We ran HSE06 on the HfNb2Mo8 (1 0 0) surface [C2/m] (film 7.8 angstroms in thickness) and found that its D(E) averaged from about 0.2 eV below to about 0.2 eV above E_F is 0.708 states/eV per atom.

We ran HSE06 on the MgY3Pd2CuAl2 (1 1 0) surface [Amm2] (film 5.7 angstroms in thickness) and found that its D(E) averaged from about 0.2 eV below to about 0.2 eV above E_F is 0.495 states/eV per atom.

When the (110) surface of ScW [P4/nmm] (9.1 Å film) is calculated with GGA-PBEsol, the D(E) averaged from about 0.2 eV below to about 0.2 eV above E_F is 1.154 states/eV per atom.

We ran LDA on a (110) film of ScSbSe (about 11 Å thick (on the ordered crystal's own axes), with Al for the outermost Sc) and found that its D(E) averaged from about 0.2 eV below to about 0.2 eV above E_F is 0.501 states/eV per atom.

We ran r²SCAN on the Pd3AuBi6Sb2 (0001) surface [R-3] (film 11.9 angstroms in thickness) and found that its D(E) averaged from about 0.2 eV below to about 0.2 eV above E_F is 0.548 states/eV per atom.

When the V2GaC (11-20) surface [R-3m] (film 8.7 angstroms in thickness) is calculated with MS0, the D(E) averaged from about 0.2 eV below to about 0.2 eV above E_F is 0.637 states/eV per atom.

When TaMo [C2/m] is calculated with MS0, the D(E) averaged from about 0.2 eV below to about 0.2 eV above E_F is 0.632 states/eV per atom.

When a slab cut parallel to the (100) plane of La2Rh2Pd (thickness t ≈ 9 Å (ordered-cell indices), Pr substitution at the outermost La sites) is calculated with GGA-PBEsol, the D(E) averaged from about 0.2 eV below to about 0.2 eV above E_F is 1.874 states/eV per atom, the spin polarisation near the Fermi level is 67.18 % and the largest single-site spin moment (m_max) is 1.918 μB.

We ran HSE06 on Sc2ZrN2 [R-3m] and found that its D(E) averaged from about 0.2 eV below to about 0.2 eV above E_F is 0.405 states/eV per atom.

We ran optPBE-vdW on the ZrAuGa (11-20) surface [P63mc] (film 4.4 angstroms in thickness) (remark: doubtful) and found that its D(E) averaged from about 0.2 eV below to about 0.2 eV above E_F is 0.930 states/eV per atom.

We ran rev-vdW-DF2 on a slab cut parallel to the (10-10) plane of Y3Sb2Te (approximately 11 Å thick, {211} in cubic notation, with scandium replacing the outermost yttrium) and found that its D(E) averaged from about 0.2 eV below to about 0.2 eV above E_F is 0.786 states/eV per atom.

We ran GGA-PBEsol on the (11-20) surface of KPtF6 (potassium hexafluoroplatinate(V)) [R-3] (film 11.2 angstroms in thickness) and found that its D(E) averaged from about 0.2 eV below to about 0.2 eV above E_F is 1.528 states/eV per atom.

We ran HSEsol on the ZrRuPdGa (1 0 0) surface [I-4m2] (film 4.2 angstroms in thickness) and found that its D(E) averaged from about 0.2 eV below to about 0.2 eV above E_F is 0.440 states/eV per atom.

When an isolated sheet of WReS3Se [Cm] (3L) is calculated with HSE06+D3(BJ), the D(E) averaged from about 0.2 eV below to about 0.2 eV above E_F is 0.342 states/eV per atom.

We ran BLYP on the CaRuSn (1 0 0) surface [P4/nmm] (film 11.3 angstroms in thickness) and found that its D(E) averaged from about 0.2 eV below to about 0.2 eV above E_F is 0.616 states/eV per atom.

We ran GGA-PBEsol on the Sc6Sn2O (0001) surface [P-3m1] (film 5.1 angstroms in thickness) and found that its D(E) averaged from about 0.2 eV below to about 0.2 eV above E_F is 1.436 states/eV per atom.

When the MnFe7 (1 0 0) surface [I4/mmm] (film 9.9 angstroms in thickness) is calculated with vdW-DF2, the D(E) averaged from about 0.2 eV below to about 0.2 eV above E_F is 1.024 states/eV per atom, the spin polarisation near the Fermi level is 14.03 % and the largest single-site spin moment (m_max) is 2.571 μB.

When the (11-20) surface of Zr4C3P [R-3m] (6.7 Å film) is calculated with r²SCAN, the D(E) averaged from about 0.2 eV below to about 0.2 eV above E_F is 0.385 states/eV per atom.

We ran HISS+SOC on the VHfTaC3 (1 0 0) surface [I4mm] (film 7.8 angstroms in thickness) and found that its D(E) averaged from about 0.2 eV below to about 0.2 eV above E_F is 0.223 states/eV per atom.

We ran GGA-PBEsol on the Mn3Fe2Co2 (10-11) surface [R-3m] (film 10.5 angstroms in thickness) (remark: doubtful) and found that its D(E) averaged from about 0.2 eV below to about 0.2 eV above E_F is 1.304 states/eV per atom, its spin polarisation near the Fermi level is -7.34 % and its largest single-site spin moment (m_max) is 2.846 μB.

We ran GGA-PBEsol on the (10-10) surface of Ca2VIr3 [P63/mmc] (9.5 Å film) and found that its D(E) averaged from about 0.2 eV below to about 0.2 eV above E_F is 0.680 states/eV per atom.

When the (001) surface of rock-salt ScAs [Fm-3m] (10.8 Å film) is calculated with HSE06, the D(E) averaged from about 0.2 eV below to about 0.2 eV above E_F is 0.051 states/eV per atom.

We ran r²SCAN on the Co5Si (1 0 1) surface [P4/mmm] (film 9.9 angstroms in thickness) and found that its D(E) averaged from about 0.2 eV below to about 0.2 eV above E_F is 0.743 states/eV per atom, its spin polarisation near the Fermi level is -60.26 % and its largest single-site spin moment (m_max) is 2.117 μB.

We ran GGA-PBEsol on the Zr3InC (1 1 0) surface [C2/m] (film 8.4 angstroms in thickness) and found that its D(E) averaged from about 0.2 eV below to about 0.2 eV above E_F is 0.831 states/eV per atom.

When the In2Te (0 1 0) surface [Cmcm] (film 19.4 angstroms in thickness) is calculated with HSE06, the D(E) averaged from about 0.2 eV below to about 0.2 eV above E_F is 0.279 states/eV per atom.

When a slab cut parallel to the (001) plane of CoPt (thickness ~7 Å, Rh replacing the outermost Pt atoms) is calculated with HSE06 (remark: doubtful), the D(E) averaged from about 0.2 eV below to about 0.2 eV above E_F is 0.563 states/eV per atom.

When Mg3La2Pd2 [C2/m] is calculated with mBEEF, the D(E) averaged from about 0.2 eV below to about 0.2 eV above E_F is 0.625 states/eV per atom.

When the (001) surface of Rb2MnCu2Te4 [C2/m] (9.6 Å film) is calculated with GGA-PBEsol, the D(E) averaged from about 0.2 eV below to about 0.2 eV above E_F is 0.357 states/eV per atom, the spin polarisation near the Fermi level is 60.85 % and the largest single-site spin moment (m_max) is 3.615 μB.

When the (11-20) surface of RuCo2Ag [P3m1] (3.9 Å film) is calculated with GGA-PBEsol, the D(E) averaged from about 0.2 eV below to about 0.2 eV above E_F is 1.196 states/eV per atom, the spin polarisation near the Fermi level is -25.71 % and the largest single-site spin moment (m_max) is 1.911 μB.

We ran r²SCAN on the Ba2MgAu (1 1 0) surface [P4/mmm] (film 5.7 angstroms in thickness) and found that its D(E) averaged from about 0.2 eV below to about 0.2 eV above E_F is 1.035 states/eV per atom.

We ran r2SCAN+SOC on the (001) surface of Ti2Nb [I4/mmm] (8.7 Å film) and found that its D(E) averaged from about 0.2 eV below to about 0.2 eV above E_F is 1.732 states/eV per atom.

We ran HSE12 on Mg4Ag5Zn [P4/mmm] and found that its D(E) averaged from about 0.2 eV below to about 0.2 eV above E_F is 0.218 states/eV per atom.